| Compound | Space group | System | Method | Remark | Valence band maximum below the vacuum level [eV] |
|---|---|---|---|---|---|
| ordered In0.2Ga0.8As | No. 44 | (100) surface plane, film thickness 8.3 Å | DFT-HSE06 | - | 5.38 |
| Ga2AlN3 | No. 44 | (010) surface plane, film thickness 18.9 Å | DFT-PBE | - | 5.85 |
| BiSbSTe2 | No. 160 | two-dimensional structure, 1 monolayer | PBE+D3(BJ) | doubtful | 5.78 |
| ordered InP0.5As0.5 | No. 122 | (110) surface plane, film thickness 8.5 Å | PBE+D3(BJ) | - | 5.00 |